Computed values

Q: What does r2SCAN+rVV10 give for Mg/Ge co-substituted wurtzite GaN with cation-site fractions of 4.17% Mg and 4.17% Ge (relaxed lattice parameters and positions (zero stress), one Ga44Mg2Ge2N48 SQS, no configurational averaging)?
A: The (Z*11 + Z*22)/2 of N, mean, with axis 3 along c is -2.62 e and the mean Z*zz of N (z ∥ c) is -2.75 e.

Q: What does r2SCAN+rVV10 give for Ga-doped wurtzite Al0.75Sc0.25N with Ga on 16.7% of cation sites ((0001) film, in-plane biaxial strain +3%, a single quasi-random Al28Sc12Ga8N48 configuration)?
A: The (Z*11 + Z*22)/2 of N, mean, with axis 3 along c is -2.72 e and the mean Z*zz of N (z ∥ c) is -2.95 e.

Task: estimate the r2SCAN+rVV10 result for Mg/Hf co-substituted wurtzite AlN with cation-site fractions of 16.7% Mg and 16.7% Hf ((0001) film, in-plane biaxial strain -2%, a single quasi-random Al32Mg8Hf8N48 configuration).
Answer: (Z*11 + Z*22)/2 of N, mean, with axis 3 along c -2.63 e and mean Z*zz of N (z ∥ c) -2.79 e

Q: What does r2SCAN+rVV10 give for wurtzite Al0.75Sc0.25N with La on 8.33% of the cation sites ((0001) film at -3% biaxial strain, one quasi-random Al32Sc12La4N48 cell)?
A: The (Z*11 + Z*22)/2 of N, mean, with axis 3 along c is -2.85 e and the mean Z*zz of N (z ∥ c) is -2.96 e.

Task: estimate the r2SCAN+rVV10 result for wurtzite-type Al0.67Sc0.33N doped with silicon on 8.33% of the cation sites and carbon on 8.33% of the anion sites (relaxed lattice parameters and positions (zero stress), one Al28Sc16Si4C4N44 SQS, no configurational averaging).
Answer: (Z*11 + Z*22)/2 of N, mean, with axis 3 along c -2.82 e, mean Z*zz of N (z ∥ c) -2.97 e, (Z*11 + Z*22)/2 of C, mean, with axis 3 along c -2.72 e and mean Z*zz of C (z ∥ c) -3.32 e

Q: What does r2SCAN+rVV10 give for wurtzite AlN with Mg on 16.7% of the cation sites and Hf on 16.7% of the cation sites (stress-free, one quasi-random Al32Mg8Hf8N48 cell)?
A: The (Z*11 + Z*22)/2 of N, mean, with axis 3 along c is -2.63 e and the mean Z*zz of N (z ∥ c) is -2.83 e.

Q: What does r2SCAN+rVV10 give for Mg/Zr co-substituted wurtzite GaN with cation-site fractions of 8.33% Mg and 8.33% Zr ((0001) film, in-plane biaxial strain -2%, a single quasi-random Ga40Mg4Zr4N48 configuration)?
A: The (Z*11 + Z*22)/2 of N, mean, with axis 3 along c is -2.67 e and the mean Z*zz of N (z ∥ c) is -2.84 e.

Task: estimate the r2SCAN+rVV10 result for In/Gd co-substituted wurtzite AlN with cation-site fractions of 16.7% In and 16.7% Gd (relaxed lattice parameters and positions (zero stress), one Al32In8Gd8N48 SQS, no configurational averaging).
Answer: (Z*11 + Z*22)/2 of N, mean, with axis 3 along c -2.72 e and mean Z*zz of N (z ∥ c) -2.86 e

Q: What does r2SCAN+rVV10 give for La-doped wurtzite Al0.83Sc0.17N with La on 4.17% of cation sites (relaxed lattice parameters and positions (zero stress), one Al38Sc8La2N48 SQS, no configurational averaging)?
A: The (Z*11 + Z*22)/2 of N, mean, with axis 3 along c is -2.72 e and the mean Z*zz of N (z ∥ c) is -2.85 e.

Task: estimate the r2SCAN+rVV10 result for Ga-doped wurtzite Al0.75Sc0.25N with Ga on 8.33% of cation sites ((0001) film, in-plane biaxial strain 0%, a single quasi-random Al32Sc12Ga4N48 configuration).
Answer: (Z*11 + Z*22)/2 of N, mean, with axis 3 along c -2.71 e and mean Z*zz of N (z ∥ c) -2.86 e

Q: What does r2SCAN+rVV10 give for Zn/Si co-substituted wurtzite GaN with cation-site fractions of 8.33% Zn and 8.33% Si (relaxed lattice parameters and positions (zero stress), one Ga40Zn4Si4N48 SQS, no configurational averaging)?
A: The (Z*11 + Z*22)/2 of N, mean, with axis 3 along c is -2.63 e and the mean Z*zz of N (z ∥ c) is -2.76 e.

Q: What does r2SCAN+rVV10 give for Zn/Ta co-substituted wurtzite AlN with cation-site fractions of 8.33% Zn and 4.17% Ta (relaxed lattice parameters and positions (zero stress), one Al42Zn4Ta2N48 SQS, no configurational averaging)?
A: The (Z*11 + Z*22)/2 of N, mean, with axis 3 along c is -2.56 e and the mean Z*zz of N (z ∥ c) is -2.72 e.

Task: estimate the r2SCAN+rVV10 result for Mg/Nb co-substituted wurtzite GaN with cation-site fractions of 33.3% Mg and 16.7% Nb (relaxed lattice parameters and positions (zero stress), one Ga24Mg16Nb8N48 SQS, no configurational averaging).
Answer: (Z*11 + Z*22)/2 of N, mean, with axis 3 along c -2.68 e and mean Z*zz of N (z ∥ c) -2.85 e

Q: What does r2SCAN+rVV10 give for wurtzite GaN with Li on 4.17% of the cation sites and Nb on 4.17% of the cation sites (stress-free, one quasi-random Ga44Li2Nb2N48 cell)?
A: The (Z*11 + Z*22)/2 of N, mean, with axis 3 along c is -2.65 e and the mean Z*zz of N (z ∥ c) is -2.80 e.

Q: What does r2SCAN+rVV10 give for Ga/Y co-substituted wurtzite AlN with cation-site fractions of 4.17% Ga and 4.17% Y (relaxed lattice parameters and positions (zero stress), one Al44Ga2Y2N48 SQS, no configurational averaging)?
A: The (Z*11 + Z*22)/2 of N, mean, with axis 3 along c is -2.57 e and the mean Z*zz of N (z ∥ c) is -2.72 e.

Q: What does r2SCAN+rVV10 give for wurtzite-type Al0.75Sc0.25N containing Hf at 6.25% of cation sites and charge-balancing cation vacancies at 2.08% of cation sites ((0001) film, in-plane biaxial strain -3%, a single quasi-random Al32Sc12Hf3N48 configuration)?
A: The (Z*11 + Z*22)/2 of N, mean, with axis 3 along c is -2.74 e and the mean Z*zz of N (z ∥ c) is -2.91 e.

Q: What does r2SCAN+rVV10 give for wurtzite Ga0.75Sc0.25N with Al on 50% of the cation sites (stress-free, one quasi-random Al24Sc12Ga12N48 cell)?
A: The (Z*11 + Z*22)/2 of N, mean, with axis 3 along c is -2.72 e and the mean Z*zz of N (z ∥ c) is -2.88 e.

Q: What does r2SCAN+rVV10 give for Zn/Hf co-substituted wurtzite GaN with cation-site fractions of 8.33% Zn and 8.33% Hf ((0001) film, in-plane biaxial strain -2%, a single quasi-random Ga40Zn4Hf4N48 configuration)?
A: The (Z*11 + Z*22)/2 of N, mean, with axis 3 along c is -2.65 e and the mean Z*zz of N (z ∥ c) is -2.84 e.

Q: What does r2SCAN+rVV10 give for wurtzite AlN with Zn on 8.33% of the cation sites and Zr on 8.33% of the cation sites ((0001) film at 0% biaxial strain, one quasi-random Al40Zn4Zr4N48 cell)?
A: The (Z*11 + Z*22)/2 of N, mean, with axis 3 along c is -2.62 e and the mean Z*zz of N (z ∥ c) is -2.81 e.

Task: estimate the r2SCAN+rVV10 result for Y-doped wurtzite Al0.75Sc0.25N with Y on 16.7% of cation sites ((0001) film, in-plane biaxial strain +2%, a single quasi-random Al28Sc12Y8N48 configuration).
Answer: (Z*11 + Z*22)/2 of N, mean, with axis 3 along c -2.83 e and mean Z*zz of N (z ∥ c) -3.04 e

Task: estimate the r2SCAN+rVV10 result for wurtzite Al0.67Sc0.33N with Ga on 16.7% of the cation sites ((0001) film at 0% biaxial strain, one quasi-random Al24Sc16Ga8N48 cell).
Answer: (Z*11 + Z*22)/2 of N, mean, with axis 3 along c -2.77 e and mean Z*zz of N (z ∥ c) -2.93 e

Q: What does r2SCAN+rVV10 give for Zn/Si co-substituted wurtzite AlN with cation-site fractions of 16.7% Zn and 16.7% Si ((0001) film, in-plane biaxial strain +2%, a single quasi-random Al32Zn8Si8N48 configuration)?
A: The (Z*11 + Z*22)/2 of N, mean, with axis 3 along c is -2.56 e and the mean Z*zz of N (z ∥ c) is -2.70 e.

Task: estimate the r2SCAN+rVV10 result for Be/Ge co-substituted wurtzite AlN with cation-site fractions of 12.5% Be and 12.5% Ge (relaxed lattice parameters and positions (zero stress), one Al36Be6Ge6N48 SQS, no configurational averaging).
Answer: (Z*11 + Z*22)/2 of N, mean, with axis 3 along c -2.52 e and mean Z*zz of N (z ∥ c) -2.67 e

Q: What does r2SCAN+rVV10 give for wurtzite Al0.75Sc0.25N with Si on 6.25% of the cation sites and compensating vacancies on 2.08% of the cation sites ((0001) film at 0% biaxial strain, one quasi-random Al32Sc12Si3N48 cell)?
A: The (Z*11 + Z*22)/2 of N, mean, with axis 3 along c is -2.70 e and the mean Z*zz of N (z ∥ c) is -2.85 e.